Simulation summary

Formula, System, Theory, Remark, Enthalpy at 298 K relative to the separated reactants [kJ/mol]
the reactant complex of the gas-phase protolysis GaClF2 + HCl → GaCl2F + HF, singlet, PW6B95-D3(BJ)//ωB97X-D3(BJ), not checked against measurements, -37.4